Calculated properties

| formula | symmetry | functional | electronic density of states near the Fermi level (within about 0.2 eV) [states/eV per atom] | avg. Fermi velocity vF [10⁵ m/s] |
|---|---|---|---|---|
| HgTaNi2 | P4/mmm | LDA (VWN) | 0.478 | 3.913 |